r2SCAN+U predicts that NiUO$_4$ (No. 74) has an energy of formation of -2.7 eV/atom.
r2SCAN+U gives Zr2SnO6 (C2/m) a density of 6.35 g/cm³ and an energy above competing phases of 81 meV/atom.
DFT-r2SCAN gives Re7Co3 (P21) (remark: the magnetic order is undecided) a net moment of 0.3 μB/atom.
DFT-HSE06 predicts that Al$_2$S$_3$ (aluminum sulfide) (No. 164) has a calculated least direct gap of 2.74 eV. As measured, Al2S3 (α, P61) has a band gap of 4.1 eV (300 K).